Computed values

TcRu₃ (#51), (2 0 1) facet; r2SCAN; γ_surf: 3.0 J/m^2
Hg3Cd4Te6I2 (P3m1), (01-11) surface; r2SCAN (remark: perhaps lowered by a distortion); γ_surf: 0.2 J/m^2
Mo3Mn (Fm-3m), (110) surface; r2SCAN; γ_surf: 2.6 J/m^2
Fe₂GeO₅ (#10), (1 1 -1) facet; r2SCAN; γ_surf: 1.1 J/m^2
Ta₂Co₃Ni (#166), (11-26) facet; r2SCAN; γ_surf: 2.9 J/m^2
Nb₈Mn₁₂Be₃Al (#10), (1 0 -2) facet; r2SCAN; γ_surf: 2.5 J/m^2
LiCaCuGeSe4 (I-4), (101) surface; r2SCAN (remark: may be polar); γ_surf: 0.7 J/m^2
Fe₄Co₃Ni (#10), (1 1 4) facet; r2SCAN; γ_surf: 2.5 J/m^2
NaCdBi (#186), (0001) facet; r²SCAN+rVV10; γ_surf: 0.4 J/m^2
D03 FeCo₃, (1 1 1) facet; r2SCAN; γ_surf: 2.6 J/m^2
LiLaY2TiO7 (P21), (101) surface; r2SCAN; γ_surf: 1.0 J/m^2
CsKCu4F12 (I-4m2), (112) surface; r2SCAN; γ_surf: 0.5 J/m^2
SnPo (#225), (2 1 1) facet; r²SCAN+rVV10; γ_surf: 0.4 J/m^2
SiI2F2 (Fmm2), (110) surface; r2SCAN; γ_surf: 0.0 J/m^2
Ti₈AlC₄ (#87), (2 1 0) facet; r2SCAN; γ_surf: 2.4 J/m^2
Bi₂TeO₆ (#64), (1 3 0) facet; r2SCAN; γ_surf: 1.0 J/m^2